Calculated properties

Crystal; Space group; Functional; Result
Al₂CoTi; No. 123; DFT-PBEsol; "electronic DOS in a window of about ±0.2 eV centered on the Fermi energy 0.757 states/eV per atom; ⟨v_F⟩ 3.117 10⁵ m/s; Hill shear modulus 90.49 GPa; E_VRH 225.1 GPa; elastic stiffness constant C11 255.3 GPa; elastic stiffness constant C12 79.77 GPa"
CdRh₂Ba; No. 166; rMS-RPBEl; electronic DOS in a window of about ±0.2 eV centered on the Fermi energy 0.655 states/eV per atom
Zr₂ScZn; No. 99; MS0; "electronic DOS in a window of about ±0.2 eV centered on the Fermi energy 1.123 states/eV per atom; ⟨v_F⟩ 1.982 10⁵ m/s"
Sn₂Ir₂Cd; No. 164; LDA+SOC; electronic DOS in a window of about ±0.2 eV centered on the Fermi energy 0.464 states/eV per atom